DFT results

amorphous ternary oxide containing indium and zinc in a mole ratio of 1 to 5, Zn atom (bonded to 4 O; 3.94 Å from the defect) at an O vacancy holding one H (charge +1; as H on metal; the missing O was bonded to 4 Zn; nearest metals Zn at 1.9 Å, Zn at 2.0 Å, Zn at 2.2 Å, Zn at 2.3 Å and Zn at 2.7 Å) by LAK on r²SCAN geometries (remark: such values missed their lab check; a learned potential made the glass) → zinc-67 quadrupolar coupling C_Q 20.9 MHz
amorphous InGaZnO4 generated with a cooling rate of 3 K/ps, Zn atom (bonded to 4 O; 2.52 Å from the defect) at an O vacancy with one H 2.2 Å away (charge -1; as H on metal; the missing O was bonded to 2 Ga and 1 Zn; the metals nearest to the vacant site are Ga at 1.6 Å, Ga at 1.6 Å, Zn at 2.1 Å, Ga at 3.2 Å and Zn at 3.4 Å) by LAK on r²SCAN geometries (remark: such values missed their lab check; a learned potential made the glass; metals trap two of the electrons, and in HSE06 such forms are almost never as stable as charge +1) → zinc-67 quadrupolar coupling C_Q 36.3 MHz